trigonal Ba5O14V5 (space group P-3m1), point defect Ca_Ba (9-fold site), substitution level 1/5 / r²SCAN / lattice constant a 5.718 Å / lattice constant c 12.06 Å / mean distance from the doped site to its 9 nearest neighbours 2.779 Å / change in volume per atom -1.654 %
trigonal GaIn5S2Se4 (space group P3m1), point defect Cl_S (site 2 of 2), substitution level 1/6 / HSE06+D3(BJ) / calculated widest gap near the Fermi level 1.083 eV / calculated gap between filled and empty levels 0.000 eV
TiNbMnRu (space group P4mm), (110) surface, 10.7 Å film / r²SCAN / work function 4.55 eV
monoclinic CoFe11Ni4 (space group C2/m) / PBEsol+DMFT / largest lasting moment of a d shell in the paramagnet 2.122 μB / largest instantaneous moment of a d shell 2.526 μB
Cs2TeOF4 (space group Cmcm), Se substituting for Te, 1 in 4 / r²SCAN / lattice constant a 6.633 Å / lattice constant b 14.46 Å / lattice constant c 7.221 Å / mean distance from the doped site to its nearest neighbour 1.611 Å / change in volume per atom -1.144 %
rhombohedral N6Nb5Zr (space group R32), neutral point defect Vac_Zr, 48-site supercell, all Δμ = 0 relative to the elemental phases / PBEsol / defect formation energy 3.22 eV
hexagonal Co3Ni3Pt (space group P6_3/m), (0001)-oriented surface, 10.2 Å thick layer / r²SCAN / mean distance to the nearest neighbour 2.462 Å / distance between the film's outermost nuclei 8.431 Å / shortest distance between two atoms 2.435 Å
rhombohedral AuIn4Sb (space group R-3m), (11-20)-oriented surface, 9.2 Å thick layer / r²SCAN+SOC (remark: doubtful) / density of states within about 0.2 eV of the Fermi level 0.339 states/eV per atom
Y3Rh2PdIn3 (space group P-62m), (10-10) surface, 19.4 Å film / PET-MAD-S 1.6 (machine-learned potential) / surface energy 1.34 J/m2
orthorhombic CrRh5 (space group Cmmm), (010)-oriented surface, 22.4 Å thick layer / r²SCAN / net moment 0.17 μB/atom
CrFe4Ir4 (space group I4/mmm) / r²SCAN (remark: doubtful) / bulk modulus 222 GPa
cubic SnZr3 (space group Pm-3m), (111)-oriented surface, 10.2 Å thick layer / r²SCAN / calculated band gap 0.00 eV; vs experiment: bulk SnZr3 (A15, Pm-3n): band gap 0 eV (a metal, no gap)
Cs4RuO4 (space group C2/m) / PBEsol / lowest optical phonon at the zone centre (negative if imaginary) 55.58 cm⁻¹
monoclinic GaSbTe3 (space group P2_1/m) / HSEsol / calculated band gap 0.58 eV
tetragonal Cu2I4Zn (space group I-42m) / PBEsol / bulk modulus 24 GPa
hexagonal AuCuO2 (space group P6_3/mmc), (10-10)-oriented surface, 5.2 Å thick layer / r²SCAN / density of states within about 0.2 eV of the Fermi level 0.388 states/eV per atom / largest spin moment on one atom 0.000 μB
BaIrNiAs2 (space group I-4m2), (100) surface, 10.0 Å film / PBEsol / surface energy 0.86 J/m2
Zn2SiO4 (space group I-42d), V substituting for Si, 1 in 4 / r²SCAN+rVV10 / net spin moment of the cell 1 μB / largest spin moment on one atom 0.798 μB
Al3Fe2Mn, (101) slab, parent-cubic {310} orientation, with a thickness of about 8 Å / PBEsol / work function 4.23 eV
monoclinic CrRhTa2V2 (space group Pm) / r²SCAN / density 11.72 g/cm³ / mean distance to the nearest neighbour 2.628 Å / mean distance from V to its 8 nearest neighbours 2.653 Å / mean distance from Ta to its 8 nearest neighbours 2.701 Å
tetragonal AgAlLa4 (space group P4/mmm) / PBEsol / bulk modulus 36 GPa
Ba8Ag2AsP (space group C2/m) / PET-MAD-S 1.6 (machine-learned potential) / volume 50.5 Å³/atom
monoclinic AsO6SbSc2 (space group Pm) / PBEsol / mean electron mass 0.80 m_e
monoclinic chromium diarsenide (space group C2/m), (100)-oriented surface, 15.3 Å thick layer / PBEsol / mean distance to the nearest neighbour 2.451 Å / distance between the film's outermost nuclei 13.73 Å / shortest distance between two atoms 2.391 Å
tetragonal Ge5La8Pt (space group I-4), point defect In_Ge (site 2 of 2), substitution level 1/10 / r²SCAN+D3(BJ)-ATM / substitution energy 1.39 eV
tetragonal LaPt3Sb (space group I4mm), (100)-oriented surface, 6.2 Å thick layer / r²SCAN+D3(BJ) / work function 3.79 eV
tetragonal CSi5Sn2 (space group I-4) / r²SCAN / volume 19.9 Å³/atom
RhCu2In (space group P4/mmm), Ag substituting for Rh, 1 in 8 / optPBE-vdW / density of states within about 0.4 eV of the Fermi level 0.299 states/eV per atom
rhombohedral ordered Sn0.2Ge0.8Se0.4Te0.6 (space group R3m), (11-20)-oriented surface, 6.2 Å thick layer / HSE06 (remark: doubtful: the cell's symmetry or starting geometry may have kept it from a lower structure) / ionization energy 5.15 eV
N5S5Cl (space group C2/c), P substituting for N (site 1 of 3), 1 in 20 / r²SCAN+D3(BJ) (remark: doubtful) / substitution energy -0.10 eV
Mn3Al2B2 (space group Cmmm), (100) surface, 5.7 Å film / PBEsol / spin polarisation near the Fermi level -22.40 %
orthorhombic Ni2SbSn (space group Pmmn), (001)-oriented surface, 13.5 Å thick layer / MS1 / calculated band gap 0.00 eV